clean TiN(100), surface Ti atom (bonded to 5 N, and to C of the adsorbate; 0.1 Å above the adsorbate-free surface's top heavy atom) beside the adsorbed product of the step AlEt3 → AlEt2* + Et*, areal coverage of 0.86 per square nanometer; RPBE ΔSCF on r2SCAN+rVV10 geometries (remark: its lab check passed, but had no case like this; the product may have lower forms); XPS chemical shift of Ti 2p3/2 from the substrate component: 0.24 eV